Calculated properties

According to r2SCAN, AlK3O3 [C2/m] has a formation energy of -2.17 eV/atom.